Simulation summary

- Li₂Al₄NbVN₈ (P2₁, #4): r2SCAN, at 0 K, by one route spontaneous polarisation 95.6 μC/cm2
- Bi₂MnTiO₆ (Pc, #7): r2SCAN+U, at 0 K, by one route spontaneous polarisation 96.0 μC/cm2